Computed values

Crystal, Symmetry, Functional, Computed band gap [eV]
ScHO, R-3m, hybrid DFT (HSE06), 3.2
SrMgAl₄C₄ (strontium magnesium aluminum carbide), #10, hybrid DFT (HSE06), 1.7